HSE06 run on PbFeCl5 (space group #15) finished: sizes of the largest moments within atomic spheres (Fe) = 3.94 μB, sizes of the largest moments within atomic spheres (Cl) = 0.14 μB
HSE06 run on V3O5F (space group #2) finished: sizes of the largest moments within atomic spheres (V) = 1.50 μB
HSE06 run on SrMnSi2O6 (space group #15) finished: sizes of the largest moments within atomic spheres (Mn) = 4.27 μB
HSE06 run on FeZrTaO6 (space group #102) finished: sizes of the largest moments within atomic spheres (Fe) = 4.09 μB